{"formula": "Cu₂RhAl₃", "sg": "P4/mmm", "xc": "hybrid DFT (HSE06)", "remark": "doubtful: it includes the strain energy of another functional's geometry", "ΔE_f [eV/atom]": -0.59}
{"formula": "Au₆BBi₂", "sg": "Fm3̄m", "xc": "PET-OMat-S (machine-learned potential)", "remark": "without LO-TO splitting", "highest Γ-point phonon frequency [cm⁻¹]": 373}
{"formula": "UAuSb₂", "sg": "P4/nmm", "case": "(001) plane strained biaxially by +3%", "xc": "DFT-PBEsol", "average volume per atom [Å^3/atom]": 23.5}
{"formula": "ordered GaP₀.₄As₀.₄Sb₀.₂", "sg": "C2", "xc": "DFT-PBEsol", "hole effective mass (harmonic mean over directions) [mₑ]": 0.126, "G_VRH [GPa]": 43.92, "Young's modulus (Voigt–Reuss–Hill average) [GPa]": 109.2, "Poisson's ratio (Hill)": 0.243, "calculated Vickers hardness (empirical relation) [GPa]": 6.631}